Calculated properties

We ran HSE06 on r²SCAN geometries on an O atom (neighbours In at 2.05 Å (which has 5 O), In at 2.08 Å (6 O), In at 2.12 Å (6 O); 3.73 Å from the defect) at an O vacancy (charge 0; the missing O was bonded to 2 In and 1 Ga; nearest metals Ga at 1.1 Å, In at 2.0 Å, In at 3.0 Å, Zn at 3.2 Å and In at 3.6 Å) in amorphous InGaZnO4 (cooled at 270 K/ps) (remark: such values missed their lab check; a learned potential made the glass; includes a lasting rearrangement of the glass) and found that its ¹⁷O NMR quadrupolar coupling parameter C_Q is 4.21 MHz and its asymmetry parameter η of the electric field gradient tensor is 0.40.